{"compound": "Zr₂NiAl₈", "space_group": "#123", "system": "neutral V_Zr center, 33-atom cell", "method": "DFT (PBEsol)", "DOS within ~0.4 eV of EF [states/eV per atom]": 0.353}